DFT results

According to r²SCAN, orthorhombic BaSn2O3 in Pnna has an a-axis length of 11.06 Å, a length of lattice vector b of 8.105 Å and a cell length c of 5.609 Å. At the r²SCAN level, cubic GaBi3 in Pm-3m shows an a-axis length of 4.885 Å, a volumetric mass density of 9.921 g/cc, a mean nearest-neighbour (NN) spacing of 3.455 Å and an average distance between Bi and its 12 nearest neighbours of 3.455 Å. At the r²SCAN level, Ga substituting for Si in Sr3SiO5 in P4/ncc (1 in 4) shows an a-axis length of 6.912 Å, a cell length c of 10.95 Å, an avg. dopant–NN distance (4 neighbors) of 1.832 Å and a relative change in mean atomic volume of 0.163 %. According to r²SCAN, BaPbSn2O6 in P4/mmm has an a-axis length of 4.110 Å, a cell length c of 8.210 Å, a volumetric mass density of 8.117 g/cc, a mean nearest-neighbour (NN) spacing of 2.219 Å and an average distance between Ba and its 12 nearest neighbours of 2.916 Å. According to r²SCAN, Cu substituting for Zn (6-fold site) in SrZn5 in P6/mmm (1 in 30) has an a-axis length of 5.485 Å, a cell length c of 4.175 Å, an avg. dopant–NN distance (6 neighbors) of 2.580 Å and a relative change in mean atomic volume of -0.380 %. At the r²SCAN+D3(BJ) level, a Ga atom occupying a Zr lattice site in 1T-ZrTe2 (with 25% gallium) shows an a-axis length of 3.995 Å, a cell length c of 6.618 Å, an avg. dopant–NN distance (6 neighbors) of 2.859 Å and a relative change in mean atomic volume of -0.743 %. According to r²SCAN, orthorhombic CuTa2O6 in Imm2 has an a-axis length of 5.654 Å, a length of lattice vector b of 7.418 Å and a cell length c of 5.177 Å. According to r²SCAN, a Li atom occupying a Ge lattice site in L12 Fe3Ge (on 1 of 8 sublattice sites) has an a-axis length of 3.649 Å, an avg. dopant–NN distance (12 neighbors) of 2.565 Å and a relative change in mean atomic volume of -1.385 %. According to r²SCAN, a Zn atom occupying an In lattice site (site 1 of 2) in rhombohedral In2Al5As7 in R3m (on 1 of 6 sublattice sites) has an a-axis length of 4.072 Å, a cell length c of 70.42 Å, an avg. dopant–NN distance (4 neighbors) of 2.439 Å and a relative change in mean atomic volume of -1.297 %. According to HSE06, monoclinic Zn5S3Te2 in Cm has an a-axis length of 7.001 Å, a length of lattice vector b of 4.042 Å and a cell length c of 16.71 Å. At the HSE06 level, GaAlTe3 in Cc shows an a-axis length of 7.290 Å, a length of lattice vector b of 12.83 Å, a cell length c of 7.248 Å, a volumetric mass density of 4.950 g/cc, a mean nearest-neighbour (NN) spacing of 2.600 Å and an interaxial angle β in the conventional cell of 108.4 degrees. At the r²SCAN level, a P atom occupying an O lattice site (site 9 of 9) in monoclinic Ba2V3O9 in P2_1 (on 1 of 18 sublattice sites) shows an a-axis length of 8.567 Å, a length of lattice vector b of 6.083 Å, a cell length c of 9.497 Å, an avg. dopant–NN distance (2 neighbors) of 2.269 Å and a relative change in mean atomic volume of 6.902 %. At the r²SCAN level, a Ni atom occupying an Ir lattice site (next to 12 Ir) in hexagonal RuIr in P-6m2 (with 25% nickel) shows an a-axis length of 2.708 Å, a cell length c of 16.95 Å, an avg. dopant–NN distance (12 neighbors) of 2.642 Å and a relative change in mean atomic volume of -2.963 %. At the r²SCAN level, Ca2SeTe in P4/mmm shows an a-axis length of 4.367 Å and a cell length c of 6.175 Å. At the r²SCAN level, S substituting for O (next to 2 Ta) in Ba3Ta2TiO9 in P-3m1 (1 in 27) shows an a-axis length of 5.787 Å, a cell length c of 7.113 Å, an avg. dopant–NN distance (2 neighbors) of 2.338 Å and a relative change in mean atomic volume of 2.603 %. According to r²SCAN, a Pb atom occupying an In lattice site in cubic MgLaAgIn in F-43m (on 1 of 8 sublattice sites) has an a-axis length of 7.378 Å, an avg. dopant–NN distance (8 neighbors) of 3.216 Å and a relative change in mean atomic volume of 0.474 %. At the r²SCAN level, orthorhombic HfTiSi4 in Pmma shows an a-axis length of 3.609 Å, a length of lattice vector b of 3.591 Å, a cell length c of 14.05 Å, a volumetric mass density of 6.178 g/cc, a mean nearest-neighbour (NN) spacing of 2.523 Å and a minimum atomic pair distance r_min of 2.375 Å. At the r²SCAN level, tetragonal Sr2Pd4As3 in I-4m2 shows an a-axis length of 4.318 Å, a cell length c of 20.10 Å, a volumetric mass density of 7.317 g/cc, a mean nearest-neighbour (NN) spacing of 2.658 Å and a minimum atomic pair distance r_min of 2.423 Å. At the r²SCAN+rVV10 level, monoclinic Sn2Ge3SeTe4 in Cm shows an a-axis length of 7.332 Å, a length of lattice vector b of 4.233 Å and a cell length c of 18.32 Å. According to r²SCAN+D3(BJ), an Y atom occupying a Hf lattice site (next to 3 Se and 3 Te) in trigonal Hf2ZrSeTe5 in P3m1 (with 12.5% yttrium) has an a-axis length of 3.961 Å, a cell length c of 19.88 Å, an avg. dopant–NN distance (6 neighbors) of 2.916 Å and a relative change in mean atomic volume of 0.545 %. According to r²SCAN+D3(BJ), monoclinic Mo3Re2S10 in Cm has an a-axis length of 17.80 Å, a length of lattice vector b of 3.150 Å and a cell length c of 9.614 Å. At the r²SCAN level, a Ga atom occupying a Ta lattice site in trigonal Ta2N in P-31m (with 16.7% gallium) shows an a-axis length of 5.343 Å, a cell length c of 4.864 Å, an avg. dopant–NN distance (3 neighbors) of 2.411 Å and a relative change in mean atomic volume of 0.968 %. According to r²SCAN, monoclinic Sn3GeSi12 in Cm has an a-axis length of 13.27 Å, a length of lattice vector b of 3.983 Å and a cell length c of 13.92 Å. According to r²SCAN, monoclinic Y4AgSeS2 in P2/m has an a-axis length of 6.958 Å, a length of lattice vector b of 3.964 Å and a cell length c of 7.050 Å.